Simulation summary

[In(C2F3O2)(H2O)5]²⁺ in aqueous solution, octahedral, singlet, ligand bound by 1 carboxyl O; ligand, in any protonation state: trifluoroacetate by ωB97M-V/SMD//B3LYP-D4 with no outer waters → ligand carboxyl O–In Wiberg bond order 0.38, minimum indium–water Wiberg bond index 0.31, largest Wiberg index between indium and any aqua ligand 0.34
[In(C7H5O2)(H2O)5]²⁺ in aqueous solution, octahedral, singlet, ligand bound by 1 carboxyl O; ligand, in any protonation state: benzoate by ωB97M-V/SMD//B3LYP-D4 with no outer waters → ligand carboxyl O–In Wiberg bond order 0.42, minimum indium–water Wiberg bond index 0.31, largest Wiberg index between indium and any aqua ligand 0.34
aqueous [In(C4H5O4)(OH)(H2O)4]⁺ ion, octahedral, singlet, ligand bound by 1 carboxyl O, protonated at carboxyl O; ligand, in any protonation state: succinate by ωB97M-V/SMD//B3LYP-D4 with no outer waters → ligand carboxyl O–In Wiberg bond order 0.37, Wiberg index W_In–OH 0.49, minimum indium–water Wiberg bond index 0.29, largest Wiberg index between indium and any aqua ligand 0.32
aqueous [In(C2H3O2)(H2O)5]²⁺, octahedral, singlet, ligand bound by 1 carboxyl O; ligand, in any protonation state: acetate by ωB97M-V/SMD//B3LYP-D4 with no outer waters → ligand carboxyl O–In Wiberg bond order 0.43, minimum indium–water Wiberg bond index 0.30, largest Wiberg index between indium and any aqua ligand 0.33